Calculated properties

| crystal | case | functional | remark | result |
|---|---|---|---|---|
| gaseous CpH | name: cyclopentadiene | G0W0@ωB97X-D3(BJ)//ωB97X-D3(BJ) | - | ionization energy of occupied level 7, counted from the highest, degenerate levels grouped 17.3 eV; ionization energy of occupied level 8, counted from the highest, degenerate levels grouped 17.8 eV; ionization energy of occupied level 9, counted from the highest, degenerate levels grouped 18.4 eV |
| gaseous LaH(OMe)2 | name: hydridodimethoxolanthanum | G0W0@ωB97X-D3(BJ)//ωB97X-D3(BJ) | not checked against measurements | ionization energy of occupied level 7, counted from the highest, degenerate levels grouped 20.9 eV; ionization energy of occupied level 8, counted from the highest, degenerate levels grouped 21.2 eV; ionization energy of occupied level 9, counted from the highest, degenerate levels grouped 25.1 eV; ionization energy of occupied level 10, counted from the highest, degenerate levels grouped 25.2 eV; ionization energy of occupied level 11, counted from the highest, degenerate levels grouped 25.6 eV; ionization energy of occupied level 12, counted from the highest, degenerate levels grouped 29.8 eV |